| Formula | Symmetry | Functional | Remark | Maximum local moment m_max [Bohr magnetons] | Saturation magnetization [T] | FM stabilisation energy against the most favourable competing order [meV per magnetic atom] |
|---|---|---|---|---|---|---|
| MnNaRb3Cl6 | R-3m, No. 166 | r2SCAN+U+rVV10 | the magnetic order is undecided | 4.51 | 0.00 | 0.0 |